Calculated properties

crystal, space group, case, theory, remark, result
4H-SiC, P63mc, "Cl on C's site next to interstitial O, 4H polytype, charge 0, spin 1/2, on the quasi-cubic site of C, about Cs symmetry, nucleus: Si with 3 C at 1.85 Å, 1 Cl at 2.21 Å and 2 Si at 2.59 Å, with the most spin", PBEsol on HSE06 geometries, -, net spin on the atom (in its Voronoi cell) 0.274 electrons
Si-I, -, "C_{i}–O_{i}, charge +1, spin 1/2, about Cs symmetry, nucleus: Si with 1 C at 1.81 Å and 3 Si at 2.34 to 2.39 Å, 1.81 Å from the atom with the most spin", hybrid DFT (HSE06), sensitive to the k-mesh, net spin on the atom (in its Voronoi cell) 0.017 electrons; net s spin on the atom (in its PAW sphere) -0.003 electrons; net p spin on the atom (in its PAW sphere) -0.007 electrons; net d spin on the atom (in its PAW sphere) 0.011 electrons
monoclinic HfO2, P2_1/c, "Mo_{Hf}, charge -3, spin 1/2, about C1 symmetry, nucleus: Mo with 5 O at 2.04 to 2.27 Å and 1 Hf at 2.74 Å, part of the defect and with the most spin", PBEsol on HSE06 geometries, this charge is never the stable one, net spin on the atom (in its Voronoi cell) 0.864 electrons